First-principles data

Calculations on Nb on In's site in InAl3As4 (P-43m) (an ordered alloy) with r2SCAN with HSE06 band edges (remark: less sure for a partly filled d or f shell) yield a (+/0) CTL above the VBM of 0.70 eV and a (+/0) CTL below the CBM of 1.45 eV. Calculations on the band of the symmetric N-H stretch of NH2 bonded to Si (2 modes per cell) at the reacting site before the step N-H* + SiMe3(NMe2) → N-SiMe3* + HNMe2 on amorphous Si₃N₄ slab bearing 4.3 NH₂ and 4.3 NH per square nanometer of surface (1.2 nm² cell) with PBEsol (remark: not checked against measurements; one small patch, and a learned potential made the glass; rough, from few k-points) yield an integrated IR absorption intensity per cell, summed over both in-plane polarisations of 9.1 km/mol. Calculations on the etch step CH3F(g) → CH3 (on 1 Ta) + F (on 1 Ta) (CH3F breaking its C-F bond) on bare cubic TaN(100), distorted (1.54 nm² cell) with r2SCAN+rVV10 (remark: not checked against measurements; its electronic state is in doubt; the ideal slab's distortion is peculiar to this cell) yield an intrinsic barrier from the adsorbed state of 0.51 eV, a transition-state energy vs. reactants at infinite separation of -0.04 eV, an activation energy of the reverse reaction of 3.52 eV and an overall activation energy, taken as the largest climb from any state to a later one of 0.51 eV. With HISS, we obtain for a V_O–F complex near the m-HfO₂(001)/a-SiO₂ interface (0.7 Å into the monoclinic HfO2 from interface 1) (remark: one site in one model; its rebonding leaves an atom further out short of a bond; the same calculation in HSE06 missed its lab check) a thermodynamic transition level ε(+1/-1) referenced to the valence band maximum of monoclinic HfO₂ of 5.57 eV. Calculations on V migration by the interstitial mechanism in alpha-quartz GeO2 (P3121) (path: the lowest for long-range travel along one line, charge +2) with DD-r2SCAN (remark: a rival form or path lies close; the supercell may bias an open shell's anisotropy; not checked against measurements) yield a lowest principal value of the elastic dipole difference, saddle point minus orientation-averaged ground state (positive = expansive) of -4.3 eV, a middle principal value of the elastic dipole difference between the transition state and the orientational average of the ground state, positive for expansion of -0.7 eV and a largest principal value of the saddle-point elastic dipole tensor relative to the orientationally averaged ground-state dipole tensor (positive for lattice expansion) of 3.4 eV. With transition-state theory on HSE06-D3(BJ)//r2SCAN+rVV10, we obtain for the etch step (*NH)2(*O)SiF + HF(g) → (*NH)2SiF2 + *OH (HF breaking the Si-O back bond, with a neighbouring group of the surface as the proton's relay) on amorphous Si₂N₂O with NH₂, OH and NH surface densities of 1.7, 3.4 and 3.4 nm⁻², respectively (at the Si that starts bonded to F at 1.59, O at 1.64, N at 1.69 and N at 1.71 Å, whose 1.64 Å bond breaks, 1.18 nm² cell) (remark: r2SCAN+rVV10 missed its lab check on barriers; its edge-sharing tetrahedra may be unusually reactive; one patch of a glass that a learned potential made; one site of one small amorphous model; the surface is metastable, as it has a lower form) a log₁₀ of the barrier-crossing rate (s⁻¹ per free site) from the gas phase at 250 °C and 1 Torr of -6.1, a log₁₀ of the barrier-crossing rate (s⁻¹ per free site) from the gas phase at 600 °C and 1 Torr of -2.3, a log10 k (k in s⁻¹, reaction from the adsorbed state, 25 °C) of -17.9, a log10 k (k in s⁻¹, reaction from the adsorbed state, 250 °C) of -4.3 and a log10 k (k in s⁻¹, reaction from the adsorbed state, 600 °C) of 2.9. With r2SCAN on r2SCAN+rVV10 geometries, we obtain for a V atom (in C3H8O3V; bonded to 3 O, and to O of the surface) of the adsorbed product of the step O-VO(OiPr)2* + H2O → O-VO(OH)(OiPr)* + iPrOH (earlier: VO(OiPr)3 binds at O-H and loses OiPr as iPrOH) on (101) surface of α-cristobalite SiO₂ with a single-silanol density of 4.9 nm⁻² (coverage 0.61 per nm²) (remark: the product may have lower forms; less sure, as electrons probably drifted into a level that the hole pulls down) a Bader charge of V with the core hole (hole charge included) of 1.92 e and a ΔN_Bader of the adsorbate (core-hole state minus ground state, overestimates charge transfer) of 0.36. With HSE06 on r2SCAN geometries, we obtain for a Ga atom (bonded to 5 O; to 4 O without the defect; 3.27 Å from the defect) at interstitial H (charge -1; as a hydroxyl; nearest metals Ga at 2.4 Å, Ga at 2.7 Å, In at 2.8 Å, In at 3.0 Å and Ga at 3.1 Å) in amorphous In-Ga-Zn-O (In:Ga:Zn = 1:4:1) (remark: such values missed their lab check; a learned potential made the glass; metals trap two of the electrons, and in HSE06 such forms are almost never as stable as charge +1; the sign means little, as η is near 1) a ⁷¹Ga quadrupole coupling C_Q (eQV_zz/h) of -16.8 MHz. Calculations on the reactant complex of the gas-phase abstraction Ru(chd)(CO)3 + Br → Ru(cyclo[CH2CHCHCHCHCH])(CO)3 + HBr (doublet; chd: 1,3-cyclohexadiene) with ωB97M-V//ωB97X-D3(BJ) (ωB97X-V for some structures) (remark: not checked against measurements) yield a relative enthalpy at 298 K (vs. separated reactants) of -88.8 kJ mol⁻¹. With RPBE, we obtain for CW (P6̄m2, no. 187) (WC-type structure, in hydrostatic tension) a hydrostatic tensile stress at a mean linear strain of 0.8% of 8.43 GPa, a hydrostatic tensile stress at a mean linear strain of 2% of 19.4 GPa, a hydrostatic tensile stress at a mean linear strain of 4% of 33.8 GPa, a hydrostatic tensile stress at a mean linear strain of 6% of 44.3 GPa, a hydrostatic tensile stress at a mean linear strain of 8% of 51.5 GPa and a hydrostatic tensile stress at a mean linear strain of 10% of 56.3 GPa. Calculations on cobalt diffusion via vacancies in RhSi (Pnma, no. 62) (on Si's site, paired with a vacancy of Si, axes b < a < c) with RPBE on r2SCAN geometries (remark: not checked against measurements; activation energies built on it missed their lab check) yield a migration barrier Em (∥ [010]) of 0.53 eV, an Em (3D), upper bound of 1.55 eV and a highest transition-state energy among the impurity hops, referenced to the ground-state impurity–vacancy complex of 0.19 eV. Calculations on an ordered monolayer of the amine C12H27N (R-NH2 → RNH2*, R = dodecyl) on clean Pd(111) (4.36 molecules per nm², 2 per cell) with rev-vdW-DF2 (remark: this kind of calculation missed its lab check; r2SCAN+rVV10's magnetism here may be an artefact; such changes were mostly too negative) yield a change in work function after coating (Δφ) of -2.99 eV. Calculations on a Cl atom (bonded to Al of the surface) of reacted SiH2Cl2 (split into ClH2Si (on O) and Cl (on Al)) on bare a-Al₂O₃ (coverage 0.90 per nm²) with r2SCAN+rVV10 (remark: one small patch, and a learned potential made the glass; other products may be lower) yield a Cl(adsorbate)-Al(surface) bond distance of 2.12 angstrom and a height along the surface normal, measured from the adsorbate-free slab's topmost heavy atom of 1.8 angstrom. Calculations on H₂ adsorbed on the Si-terminated Mo₃Si(110) surface precovered with 8.9 Si atoms/nm² (1.35 nm² cell) with r2SCAN+rVV10//rev-vdW-DF2 (remark: the same calculation in rev-vdW-DF2 missed its lab check on clean surfaces) yield an E_ads (negative if bound) of -0.06 eV. Calculations on substitutional gold neighboring substitutional tellurium in Si-I (charge 0, spin 1/2, about Cs symmetry, nucleus: Si with 3 Si at 2.32 to 2.36 Å and 1 Au at 2.37 Å, 2.37 Å from the atom with the most spin, mean of 2 alike) with DD-PBE0 on HSE06 geometries (remark: the isotropic part lacks core polarization) yield an isotropic HFCC of ²⁹Si of -83.0 MHz and a ²⁹Si dipolar hyperfine coupling T (A∥ = a_iso + 2T) of -20.3 MHz. Calculations on a substitutional germanium impurity at the aluminum site neighboring a substitutional hafnium impurity at the aluminum site in wurtzite AlN (P6₃mc, no. 186) (charge +1, spin 1/2, about C1 symmetry, nucleus: Al with 4 N at 1.88 to 1.90 Å, 5.3 Å from the atom with the most spin) with r2SCAN on HSE06 geometries (remark: this charge is never the stable one; the isotropic part lacks core polarization) yield a ²⁷Al Fermi contact coupling A_iso of 17.8 MHz and a ²⁷Al dipolar hyperfine coupling b (A∥ = a_iso + 2b) of 0.95 MHz. Calculations on the aqueous [Pt(NH₂OH)₂(H₂O)₂]²⁺ ion (square planar, singlet, ligand bound by 2 amine N, protonated at O on N ×2; ligand, in any protonation state: hydroxylamine) with ωB97M-V/SMD//B3LYP-D4 with 12 explicit outer waters yield a total IAO charge of the explicit outer hydration shell of 0.58 e. With rev-vdW-DF2, we obtain for solid Al2(C17H32N3)2(OMe)2(Me)2 (C17H32N3 has SMILES CCN(CC)C(=NC1CCCCC1)[N-]C1CCCCC1) (molecular crystal, space group C2/c, 2 formula units per primitive cell) a calculated density of 1.133 g/cm^3, a lattice repeat distance along the unique axis of 12.631 angstrom and a wavenumber of the lowest-lying optical phonon at the Brillouin zone center of 3 cm^-1. With r2SCAN+rVV10, we obtain for the band of the antisymmetric C-H stretch of CH2 bonded to two C (mixed with the antisymmetric C-H stretch of CH2 bonded to C and Si; one mode per cell) at the reacting site after the step O-H* + Si(nPr)Cl3 → O-Si(nPr)Cl2* + HCl on OH-covered monoclinic HfO₂(1̄11) (2.3 terminal OH nm⁻², 2.3 bridging OH nm⁻²) (1.3 nm² cell) (remark: the product may have lower forms) a ⟨d⟩ of the stretching bonds of 1.095 angstrom, a longitudinal Cartesian force constant between the bonded atoms of 28.9 eV/Å² and a contribution of the assigned motion to the band of 58 %. Calculations on cleavage fracture on (111) planes in OSr (Fm3̄m, no. 225) (cut between atomic planes 1.49 Å apart, with Sr outermost on one side and O on the other) with r2SCAN yield a maximum local magnetic moment at a rigid opening of 1.9 Å of 0.42 Bohr magnetons, a maximum local magnetic moment at a rigid opening of 2.6 Å of 0.60 Bohr magnetons and a maximum local magnetic moment at a rigid opening of 3.6 Å of 0.71 Bohr magnetons. With r2SCAN+rVV10//rev-vdW-DF2, we obtain for the formation of AlCl₂* and Cl* from AlCl₃* on the Al/Rh-terminated RhAl(110) slab with Al preadsorbed at an areal density of 15.8 nm⁻² (1.01 nm² cell) (remark: the same calculation in rev-vdW-DF2 missed its lab check on clean surfaces' barriers; the surface itself rearranges) an intrinsic activation energy of the surface step, from the adsorbed reactant of 0.18 eV and a TS energy vs. gas-phase reactant of -1.61 eV. Calculations on the reaction Rh(EtCp)(chd)* → Rh(cyclo[C(CHCH3)CHCHCHCH])(chd)* + H* on Rh(111) precovered with 7.6 O per nm² (1.57 nm² cell, chd: 1,3-cyclohexadiene) with r2SCAN+rVV10//rev-vdW-DF2 (remark: the same calculation in rev-vdW-DF2 missed its lab check on clean surfaces' barriers; the layer has a lower arrangement that the search missed; the barrier may be too high, as the path starts above the reactants' lowest state; counts from the reactant's rearranged layer; the top may be too high, as its layer is in a higher form than the reactant's; the search may have missed a lower arrangement of the layer; the slab's lower magnetic state isn't used; it binds differently on the clean surface) yield a transition-state energy relative to that on the clean surface, both referenced to the gas phase of 0.42 eV. Calculations on a Zn atom (neighbours O at 1.95, 1.98, 2.06, 2.10 and 2.44 Å; nearest metal Zn at 2.98 Å; 3.72 Å from the defect) at interstitial H (charge +1; as a hydroxyl; nearest metals Ga at 2.4 Å, Ga at 2.5 Å, Ga at 2.6 Å, Zn at 2.9 Å and Zn at 3.1 Å) in a-GaZnO (Ga:Zn = 1:1) with r2SCAN (remark: not checked against measurements; a learned potential made the glass; includes a lasting rearrangement of the glass; without the cell's charged background, about 0.2 eV higher per unit of positive charge; with the core hole its sign may differ) yield an initial-state Zn 1s binding energy relative to the average for zinc in the defect-free film of -0.06 eV and a Zn 1s binding energy shift without final-state effects, relative to the same atom in the absence of the defect of 0.17 eV. Calculations on the antipolar Pbca phase of Hf₀.₇₅Zr₀.₂₅O₂ with La substituted on 12.5% of the cation sites and 3.12% of the O sites vacant for charge compensation (stress-free, one quasi-random Hf21Zr7La4O62 cell) with HSE06 on r2SCAN+rVV10 geometries (remark: not checked against measurements) yield a total energy difference with respect to the polar Pca2_1 polymorph of 1.2 meV per formula unit.